First-principles data

La2Pt3Ge in R-3m by DFT (r2SCAN) → bulk modulus 137 GPa
Sc₄Bi₃Se in R-3m by DFT (r2SCAN) → shear modulus 40 GPa, Young's modulus 100 GPa
RbAgHfTe₃ in P2₁/m, (100) surface by r2SCAN+rVV10 → surface energy 0.42 J/m2
TaRh in Pmma by DFT (r2SCAN) → formation energy -0.47 eV/atom
ZnS₂O₆F₂ in P-3 by DFT (r2SCAN) → density 2.93 g/cm³, energy above competing phases -48 meV/atom, cohesive energy 4.03 eV/atom
Ag₂ZnSiS₄ in Pc by derived from a search for surface states (r2SCAN) → share of the crystal's semilocal gap that the face keeps 97 %
NaNbS₂ in P6₃/mmc, P incorporated on the S sublattice (P_S) by the study of a defect (r2SCAN+rVV10, against HSE06's band edges) → defect's formation energy in mid-gap, under the growth that favours it 0.25 eV
Ca₃GaGe₃ in Imm2 by DFT (r2SCAN) → elongation of the equilibrium shape 1.1, flatness of the equilibrium shape 1.159, mean surface energy of the equilibrium shape 0.63 J/m², formation energy of a 5 nm particle -0.537 eV per atom, sphericity of the equilibrium shape 0.88
NaInS₂ in I-42d by DFT (r2SCAN) → energy of the cheapest swap of two unlike atoms 2.02 eV
YInSe3 in R3m, (0001) surface by r2SCAN+rVV10 (remark: may be polar) → surface energy 0.26 J/m2
pyrochlore yttrium ruthenate, P interstitial (Pᵢ) by DFT (r2SCAN) → volume that one added P atom takes up 13.9 Å³, change of the cell's net moment with one P atom added 0.53 μB
Sr₂₆MnO₂₇ in Fm-3m by r2SCAN0 (remark: the magnetic order is undecided) → magnetic moment 0.09 μB/atom
Cu₁₆Cd₇ZnO₃₂ in I-4 by DFT (PBEsol) → magnetic moment 0.00 μB/atom
V₃AsN in Cmcm by DFT (r2SCAN) → largest atomic moment 0.93 μB, magnetisation 0.00 T, size of the spin polarisation at Fermi level 0.00 %, lead of parallel spins over the best other order -15 meV per magnetic atom
Fe₅GeB₂ in I4/mcm by DFT (r2SCAN) → density 7.55 g/cm³, energy above competing phases 37 meV/atom, cohesive energy 5.11 eV/atom, states at Fermi level 0.47 per eV per atom
Th₃NiSi₂ in Pnma by DFT (r2SCAN) → formation energy -0.68 eV/atom
Sr₂La₂O₅ in Cmce by DFT (r2SCAN) → shear modulus 47 GPa, Young's modulus 124 GPa
FeCoNi3 in Cm by DFT (r2SCAN) → shear modulus 95 GPa, Young's modulus 248 GPa
CoGaSn in F-43m, He interstitial (Heᵢ) by DFT (r2SCAN) → binding energy of one added He atom -1.30 eV, volume that one added He atom takes up 7.1 Å³, change of the cell's net moment with one He atom added 0.00 μB
Cu2MgIn2S5 in I-42d by DFT (r2SCAN) → formation energy -0.84 eV/atom
In₃SbTe₃ in Cm, (100) surface by r2SCAN+rVV10 (remark: may be polar) → surface energy 0.45 J/m2
Rb₂₄MgCd₇I₄₀ in I-4m2 by HSEsol → formation energy -1.34 eV/atom
α-V2O5 in Pmmn, (001) surface by DFT (r2SCAN) → adsorption energy of whole CH4 in r2SCAN -0.07 eV
Ti₄NbIn₃ in P4/mmm, (110) surface by DFT (r2SCAN) → surface energy 1.78 J/m2